Calculated properties

At the PBEsol level, CaWS4 [I41/a] shows an elastic constant C13 of 32.20 GPa, an elastic constant C33 of 48.78 GPa, an elastic constant C44 of 11.95 GPa, a Poisson's ratio (Hill average) of 0.358, a longitudinal speed of sound in a polycrystal of 3.779 km/s and a transverse speed of sound in a polycrystal of 1.779 km/s. At the PET-OMat-S (machine-learned potential) level, NiAuIn2 [R3m] (on the lattice of NiAuAg2) shows a lowest optical phonon at the zone centre (negative if imaginary) of 57.88 cm⁻¹. According to PBEsol, MnPt5 [Cmmm] has a volume of 14.7 Å³ per atom. At the AM05 level, Ca$_{4}$SbTe$_{2}$Cl [I4/mmm, tetragonal] shows a volume of 30.5 Å³ per atom. According to HSE06, Ti6InGe [P-6m2] has a lowest optical phonon at the zone centre (negative if imaginary) of 122.1 cm⁻¹. At the r2SCAN level, AgLaSn [P6$_{3}$/mmc, hexagonal] shows a resistivity times mean free path, ρλ (along c) of 122.9 10⁻¹⁶ Ω m². According to PBEsol, Rh7Al [Fm-3m] (remark: without LO-TO splitting) has a highest zone-center phonon frequency of 286 cm⁻¹. At the r²SCAN+D3(BJ) level, TeSe$_{3}$O$_{8}$ [Ama2, orthorhombic] (-3% uniaxial strain along [010]) shows an energy relative to the unstrained cell of 1.257 meV/atom and a uniaxial stress, positive in tension of -0.915 GPa.